{"formula": "VAlO4", "sg": "No. 63", "xc": "HSE06", "net magnetic moment [μB per atom]": 0.0}
{"formula": "Cu8Pt", "sg": "No. 2", "xc": "r²SCAN", "net magnetic moment [μB per atom]": 0.0}
{"formula": "NbBaCN", "sg": "No. 129", "xc": "r²SCAN", "net magnetic moment [μB per atom]": 0.0}
{"formula": "TaTi3N5", "sg": "No. 65", "xc": "r²SCAN", "net magnetic moment [μB per atom]": 0.0}
{"formula": "La3In2Al3O12", "sg": "Ia-3d", "xc": "r²SCAN", "net magnetic moment [μB per atom]": 0.0}
{"formula": "PdGe15O32", "sg": "No. 5", "xc": "r2SCANh", "net magnetic moment [μB per atom]": 0.0}
{"formula": "CuMn3V4", "sg": "No. 51", "xc": "r²SCAN", "remark": "the magnetic order is undecided", "net magnetic moment [μB per atom]": 0.0}
{"formula": "Co2MnTiSb2", "sg": "No. 122", "xc": "r²SCAN", "net magnetic moment [μB per atom]": 0.5}
{"formula": "Mo2HfMnMg2Ba6O18", "sg": "No. 71", "xc": "r²SCAN", "net magnetic moment [μB per atom]": 0.0}
{"formula": "Zn2Sr2LiAs3", "sg": "No. 194", "xc": "r2SCAN+rVV10", "net magnetic moment [μB per atom]": 0.0}
{"formula": "GaY4LiSi2", "sg": "No. 140", "xc": "r²SCAN", "net magnetic moment [μB per atom]": 0.0}
{"formula": "Pt2La2SiAs", "sg": "No. 44", "xc": "r²SCAN", "net magnetic moment [μB per atom]": 0.0}